Calculated properties

## tetragonal Na2KCsTe2 in #99
MGGAC results
theoretical smallest direct gap: 3.308 eV